bixbyite indium oxide, C on the O site paired with Ga on the In site (C_O–Ga_In), charge +3, spin 1/2, on the In site with 6 O at a mean 2.19 Å, about C1 symmetry, nucleus: Ga with 3 O at 1.85 to 1.86 Å and 1 C at 1.91 Å, part of the defect, 3.31 Å from the atom with the most spin | PBEsol on HSE06 geometries (remark: probably depends on the cell's size; the isotropic part lacks core polarization) | Fermi contact term for ⁶⁹Ga 3.69 MHz | dipolar hyperfine coupling T(⁶⁹Ga) (A∥ = A_iso + 2T) 3.71 MHz
IGZO (InGaZnO₄) [P2/m], Sn on the Ga site paired with Zn on the Ga site (Sn_Ga–Zn_Ga), Ga and Zn ordered in rows, charge +1, spin 1/2, about C1 symmetry, nucleus: Ga with 5 O at 1.85 to 2.15 Å, 1.94 Å from the atom with the most spin | PBEsol on HSE06 geometries (remark: the isotropic part lacks core polarization) | Fermi contact term for ⁶⁹Ga -45.3 MHz | dipolar hyperfine coupling T(⁶⁹Ga) (A∥ = A_iso + 2T) -0.48 MHz
gallium nitride (GaN), Fe on the Ga site paired with a N interstitial (Fe_Ga–Nᵢ), charge 0, spin 2, about Cs symmetry, nucleus: Ga with 4 N at 1.86 to 1.92 Å, 3.49 Å from the atom with the most spin | r²SCAN on HSE06 geometries (remark: the isotropic part lacks core polarization; in a test radical the isotropic part was over 25% off the all-electron value) | Fermi contact term for ⁶⁹Ga -15.1 MHz | dipolar hyperfine coupling T(⁶⁹Ga) (A∥ = A_iso + 2T) -1.54 MHz
beta-gallium oxide, Ge on the Ga site paired with Ti on the Ga site (Ge_Ga–Ti_Ga), charge +1, spin 1/2, on the Ga site with 4 O at a mean 1.84 Å and the Ga site with 6 O at a mean 2.00 Å, about C1 symmetry, nucleus: Ga with 4 O at 1.82 to 1.88 Å, 3.32 Å from the atom with the most spin | r²SCAN on HSE06 geometries (remark: rough, as it's sensitive to the k-mesh; the isotropic part lacks core polarization; in a test radical the isotropic part was over 25% off the all-electron value) | Fermi contact term for ⁶⁹Ga 58.9 MHz | dipolar hyperfine coupling T(⁶⁹Ga) (A∥ = A_iso + 2T) 1.27 MHz
gallium phosphide (GaP), Ga vacancy paired with an interstitial H atom (V_Ga–Hᵢ), charge 0, spin 1, about C3v symmetry, nucleus: Ga with 4 P at 2.36 Å, 4.6 Å from the atom with the most spin, mean of 3 alike | HSE (remark: the isotropic part lacks core polarization) | Fermi contact term for ⁶⁹Ga -5.32 MHz | dipolar hyperfine coupling T(⁶⁹Ga) (A∥ = A_iso + 2T) -0.14 MHz
magnesium oxide (MgO), Ga on the Mg site paired with a Mg vacancy (Ga_Mg–V_Mg), charge +1, spin 1, about C2v symmetry, nucleus: Ga with 6 O at 1.97 to 2.10 Å, part of the defect, 3.57 Å from the atom with the most spin | r²SCAN on HSE06 geometries (remark: the isotropic part lacks core polarization; in a test radical the isotropic part was over 25% off the all-electron value) | Fermi contact term for ⁶⁹Ga -5.16 MHz | dipolar hyperfine coupling T(⁶⁹Ga) (A∥ = A_iso + 2T) 0.25 MHz
zinc-blende GaAs [F-43m], Na on Ga's site, charge -1, spin 1/2, about C3v symmetry, nucleus: Ga with 4 As at 2.44 to 2.46 Å, 2.44 Å from the atom with the most spin, mean of 3 alike | PBEsol on HSE06 geometries (remark: the isotropic part lacks core polarization) | Fermi contact term for ⁶⁹Ga -28.2 MHz | dipolar hyperfine coupling T(⁶⁹Ga) (A∥ = A_iso + 2T) -1.48 MHz